Simulation summary

wurtzite GaN [P63mc], Ca on Ga's site next to Cd on Ga's site, charge -1, spin 1/2, about Cs symmetry, nucleus: Ga with 4 N at 1.94 to 1.96 Å, 3.34 Å from the atom with the most spin by DD-PBE0 on HSE06 geometries (remark: the isotropic part lacks core polarization) => Fermi contact term for ⁶⁹Ga -7.58 MHz, anisotropic part (A∥ − a_iso)/2 of the ⁶⁹Ga hyperfine interaction 0.46 MHz